compound; symmetry; case; theory; remark; result
cubic SrO; #225; decohesion between adjacent (100) planes, interlayer spacing 2.58 Å at the cut, mixed Sr/O termination on both faces; DFT (r2SCAN); -; "traction (at a rigid opening of 0.15 Å) 6.09 GPa; traction (at a rigid opening of 0.3 Å) 8.77 GPa; traction (at a rigid opening of 0.45 Å) 9.44 GPa; traction (at a rigid opening of 0.6 Å) 9.16 GPa; traction (at a rigid opening of 0.8 Å) 8.04 GPa; traction (at a rigid opening of 1.05 Å) 6.28 GPa"
clean Ta(110); -; "surface Ta atom (bonded to H and 10 Ta, and to Si of the adsorbate; 0.1 Å above the adsorbate-free surface's top heavy atom) beside reacted SiH(NMe2)3 (split into C6H18N3Si (on Ta) and H (on Ta)), at a coverage of 0.81/nm²"; RPBE ΔSCF on r2SCAN+rVV10 geometries; "its lab check passed, but had no case like this; other products may be lower"; "core-level Ta 4f7/2 binding energy (from the Fermi level, calibrated to one measured line) 21.87 eV; core-level Ta 4f7/2 binding-energy shift (relative to the substrate's own line) 0.30 eV"
the aqueous cleavage of the Si-H bond of Si(SiH3)2(OH)-H (a cluster model of silicon) by HF2⁻ with NH4⁺; -; 3 further explicit waters, etchant at 1 mol/L, its parts already together, associative path; ωB97M-V/SMD//B3LYP-D4; this method missed its lab check; "electronic energy of the reactant complex relative to the separated reactants -36.9 kJ/mol; electronic energy of the first transition state relative to the separated reactants (Si-F forms and 2 H transfers) 2.5 kJ/mol; electronic energy of the intermediate relative to the separated reactants (adduct) -20.2 kJ/mol; electronic energy of the second transition state relative to the separated reactants (Si-H breaks and H transfer) 13.3 kJ/mol; electronic energy of the product complex relative to the separated reactants -98.2 kJ/mol"
amorphous indium-zinc oxide (2:1 In:Zn); -; "O atom (bonded to 2 In and 1 Zn; 2.95 Å from the defect) at interstitial H (charge -1; as H on metal; nearest metals In at 1.8 Å, In at 1.9 Å, Zn at 2.6 Å, In at 3.2 Å and Zn at 3.5 Å)"; HSE06 on r2SCAN geometries; "such values missed their lab check; a learned potential made the glass; usually not the lowest form at this charge"; quadrupole coupling C_Q of ¹⁷O 3.74 MHz